HSE06 ΔSCF on r2SCAN+rVV10 geometries run on amorphous InGaZnO4 bearing 6.9 OH groups per square nanometer, Hf atom (in C6H18HfN3; bonded to 3 N, and to 2 O of the surface) of the adsorbed product of the step O-H* + Hf(NMe2)4 → O-Hf(NMe2)3* + HNMe2, surface concentration Γ = 0.86 nm⁻² (remark: not checked against measurements; one small patch, and a learned potential made the glass; the surface is metastable, as it has a lower form; the product may have lower forms; less sure for a transition metal in a compound) finished: shift of the Hf 4f7/2 core-electron binding energy (CEBE) from that of Hf bonded to 4 N in an isolated Hf(NMe2)4 molecule = 0.10 eV
HSE06 on r2SCAN geometries run on a-In–Ga–Zn–O with cation ratio In:Ga:Zn = 1:3:2, O atom (bonded to 2 In and 2 Zn; 2.83 Å from the defect) at an O vacancy holding one H (charge +1; as H on metal; the missing O was bonded to 1 In, 1 Ga and 1 Zn; nearest metals Zn at 1.8 Å, In at 2.2 Å, Ga at 2.7 Å, Zn at 3.3 Å and Zn at 3.7 Å) (remark: such values missed their lab check; a learned potential made the glass) finished: ¹⁷O quadrupole coupling C_Q (eQV_zz/h) = 3.20 MHz